DFT results

1. monoclinic Cl6 Pu1 Ti1 in C2/m: r²SCAN+U+rVV10 main component Vzz of the EFG tensor at Ti 8.73 ×10²¹ V/m², Ti-site field-gradient asymmetry parameter 0.14, magnitude of the Ti quadrupole coupling constant 52.1 MHz, Ti NQR frequency ν_NQR (highest line) 11.2 MHz
2. monoclinic Co1 Rh6 Zn1 in C2/m: r²SCAN main component Vzz of the EFG tensor at Co 3.61 ×10²¹ V/m², Co-site field-gradient asymmetry parameter 0.10, magnitude of the Co quadrupole coupling constant 36.7 MHz, Co NQR frequency ν_NQR (highest line) 7.85 MHz, main component Vzz of the EFG tensor at Zn -0.16 ×10²¹ V/m², Zn-site field-gradient asymmetry parameter 0.91
3. monoclinic Cd1 F8 Tl2 in C2/m: r²SCAN main component Vzz of the EFG tensor at Tl -17.1 ×10²¹ V/m², Tl-site field-gradient asymmetry parameter 0.39, main component Vzz of the EFG tensor at Cd 7.89 ×10²¹ V/m², Cd-site field-gradient asymmetry parameter 0.46
4. orthorhombic P2 S6 Ti1 in Fdd2: r²SCAN+rVV10 main component Vzz of the EFG tensor at Ti -1.76 ×10²¹ V/m², Ti-site field-gradient asymmetry parameter 0.22, magnitude of the Ti quadrupole coupling constant 10.5 MHz, Ti NQR frequency ν_NQR (highest line) 2.24 MHz, main component Vzz of the EFG tensor at P -0.43 ×10²¹ V/m², P-site field-gradient asymmetry parameter 0.58